Calculated properties

CoPt₂Ni [Cmmm] | PET-OMat-S (machine-learned potential) | modulus of rigidity (Hill average) 93.89 GPa | E_Hill 240.1 GPa | Hill-averaged Poisson ratio 0.279 | v_L (polycrystal) 4.404 km s⁻¹ | aggregate shear-wave velocity V_S 2.440 km s⁻¹ | θ_D from elastic constants 341.0 K
ordered ZnS₀.₇₅Se₀.₂₅ [Pm] | HSE06@PBE | calculated E_g 2.98 eV
ordered WS₁.₇₅Se₀.₂₅ [P3m1] | PBE+D3(BJ) | electron band mass 0.55 m_e
Ni3Cu3Sn2 [Pm] | PET-OMAD-S (machine-learned potential) | atomic volume 13.0 Å³/atom
PbSi6C5Ge2 [R3m] | rev-vdW-DF2 | ΔE_f 0.38 eV atom⁻¹
ordered Ge₀.₅Si₀.₅O₂ [P1], 25% unlike-species pairs, P1 ordering | HSE06@PBE | calculated E_g 5.74 eV
YFe₂Al₁₀ [Cmcm] | PBE | ΔE_f -0.36 eV atom⁻¹
W₂MoO₉ [P4/mmm] | WC | DOS within ~0.4 eV of E_F 0.114 states/eV per atom